Computed values

Q: What does LAK on r²SCAN geometries give for an O atom (bonded to 2 In, 1 Ga and 1 Zn; 2.86 Å from the defect) at an O vacancy (charge +2; the missing O was bonded to 2 In and 2 Zn; nearest metals Zn at 2.0 Å, In at 2.2 Å, In at 2.5 Å, Zn at 2.6 Å and Ga at 3.1 Å) in InGaZnO₄ with an amorphous structure (remark: such values missed their lab check; a learned potential made the glass; includes a lasting rearrangement of the glass)?
A: The C_Q(¹⁷O) is -1.28 MHz.